Calculated properties

When NbNi₃ in P2₁/m is calculated with r2SCAN, the smallest separation between any nickel atom and another atom is 2.511 Å.